{"compound": "4-atom Mn cluster on hydroxylated monoclinic HfO₂(1̄11), with 2.3 terminal OH and 2.3 bridging OH per nm²", "method": "r2SCAN+rVV10", "remark": "this method missed its lab check; reactions weren't searched for, so a lower one may exist", "energy of a form that breaks surface bonds, relative to the lowest intact form [eV]": -1.29}
{"compound": "6-atom Nb cluster on the Al(111) surface", "method": "r2SCAN+rVV10", "remark": "this method missed its lab check; reactions weren't searched for, so a lower one may exist", "energy of a form that breaks surface bonds, relative to the lowest intact form [eV]": -3.92}